DFT results

Crystal & Symmetry & Theory & Na–neighbour distance averaged over the 6 closest atoms [Å] & Li–neighbour distance averaged over the 6 closest atoms [Å] \\
\hline
Na3LiZr2Se6 & C2/m & r2SCAN & 2.952 & 2.896 \\